DFT results

We ran PBE+D3(BJ) on cubic magnesium sulfide (MgS) (F-43m) (+1.5% strain along the [111] axis, no transverse cell relaxation) (remark: doubtful: the differences between the cells may be largely numerical noise or rounding) and found that its lowest optical phonon at the zone centre (negative if imaginary) is 337.4 cm⁻¹.